DFT results

Within LDA, titanium dioxide (space group #194) (4 GPa) is found to have a computed E_g (direct) of 3.447 eV. As measured, TiO2 (anatase, I41/amd) at ambient pressure has a smallest direct gap of 3.5 eV.
GaBAs₂ (space group #160) was studied in r²SCAN, where its computed E_g (direct) equals 0.432 eV.
Within HSE, ScInBr₆ (space group #225) is found to have a computed E_g (direct) of 1.981 eV.
Within evGW@r²SCAN, In₃GaAl₂As₆ (space group #21) is found to have a computed E_g (direct) of 1.298 eV.
C₉H₅N (space group #2) (ε_biax = +1.5% in the (001) plane) was studied in HSE06+D3(BJ), where its computed E_g (direct) equals 3.956 eV.
In₆AlAs₂Sb₅ (space group #8) was studied in HSE, where its computed E_g (direct) equals 0.395 eV.
Within SCAN+rVV10, Ba₃CaAg₄Se₂Te₂F₄ (space group #107) (ε_biax = +0.8% in the (001) plane) is found to have a computed E_g (direct) of 1.451 eV.
Within HSE12s, LiLa₂CuO₂S₂ (space group #115) is found to have a computed E_g (direct) of 3.504 eV and an orientationally averaged effective hole mass (harmonic average) of 0.758 mₑ.
Within r²SCAN, YCuO₃ (space group #57) is found to have a computed E_g (direct) of 1.487 eV.
HfZrSe₄ (space group #10) was studied in HSE, where its computed E_g (direct) equals 1.267 eV.
Within M05-2X, RhSnTe (space group #14) is found to have a computed E_g (direct) of 2.713 eV.
Within LDA, C₇H₅NO₅ (space group #2) (under biaxial strain of +1.6% in the (100) plane, other dimensions fixed) is found to have a computed E_g (direct) of 2.556 eV.
Y4H11F (space group Cm) was studied in N12-SX, where its computed E_g (direct) equals 2.468 eV.
C₁₂H₁₂N₂Te₂ (space group #2) (ε_[001] = +3%, uniaxial) was studied in HSE06+D3(BJ), where its computed E_g (direct) equals 2.131 eV and its orientationally averaged effective hole mass (harmonic average) equals 1.388 mₑ.
C₂P₂Te₃ (space group #62) was studied in r²SCAN0, where its computed E_g (direct) equals 1.274 eV.
Na2PtC6N6 (space group P-31m) (+1.5% biaxial strain in the (0001) plane) was studied in r²SCANh, where its computed E_g (direct) equals 6.885 eV.
A freestanding sheet of Sn₂SeTe (in-plane ε_xx = ε_yy = +2%) was studied in HSE, where its computed E_g (direct) equals 1.437 eV, its orientationally averaged effective hole mass (harmonic average) equals 0.296 mₑ, its E(ε) − E(0) equals 5.784 meV atom⁻¹ and its average in-plane stress σ_2D (+ tensile, − compressive) equals 0.820 N/m.
BiS2 (space group C2/m) (at 2 GPa) was studied in HSE, where its computed E_g (direct) equals 1.909 eV.
Ba₂TiSnO₆ (space group #123) (+3.6% shear deformation between [001] and [110]) was studied in PBEsol0, where its computed E_g (direct) equals 5.189 eV.
CuAgGeS3 (space group Cm) (-0.75% biaxial strain in the (001) plane) was studied in HSEsol, where its computed E_g (direct) equals 0.626 eV.
Pb₂Sn₂HgS₅ (space group #8) was studied in GLLB-SC, where its computed E_g (direct) equals 1.234 eV.
Within HSE12s, paraelectric lithium tantalate (+4.5% shear deformation between [0001] and [11̄00]) is found to have a computed E_g (direct) of 4.990 eV. In the lab, unstrained LiTaO3 (R3c) shows a smallest direct gap of 4.9 eV (298 K).
Within HSE, CaOF (space group #12) is found to have a computed E_g (direct) of 6.319 eV.
Bi₃SbTe₆ (space group #160) (at the lattice parameters of Bi₃AsTe₆) was studied in SCAN+rVV10, where its computed E_g (direct) equals 0.244 eV.
Mg₂PbZnTe₄ (space group #6) was studied in HSE, where its computed E_g (direct) equals 2.102 eV and its median optical excitation energy equals 4.705 eV.
Within r²SCAN, alpha-sodium monouranate (+3% shear deformation between [100] and [010]) is found to have a computed E_g (direct) of 2.144 eV.
Within HSE, lithium barium orthosilicate (space group #121) (ε_biax = -1% in the (100) plane) is found to have a computed E_g (direct) of 6.551 eV and a median optical excitation energy of 12.74 eV.
Within HSE, Cs₂NiIClBr₂ (space group #6) (at the lattice parameters of Cs₂PtIClBr₂) is found to have a computed E_g (direct) of 2.892 eV, a Hill shear modulus of 4.84 GPa, a polycrystalline Young's modulus (Hill) of 12.02 GPa, a Poisson's ratio (Voigt–Reuss–Hill average) of 0.241, an isotropic aggregate V_P of 2.019 km s⁻¹ and a transverse elastic wave velocity in the polycrystal of 1.180 km s⁻¹.
In₂SnGeO₇ (space group #8) was studied in r²SCANh, where its computed E_g (direct) equals 3.361 eV.
Within GLLB-SC, beta-silver aluminate (ε_biax = +0.5% in the (001) plane) is found to have a computed E_g (direct) of 2.596 eV.
ZnSnAsP (space group #24) (+3.6% strain along [100], no Poisson relaxation) was studied in M06-SX, where its computed E_g (direct) equals 1.044 eV.
Within HSE, Cu₄Zn₂SiGeS₈ (space group #5) is found to have a computed E_g (direct) of 2.335 eV.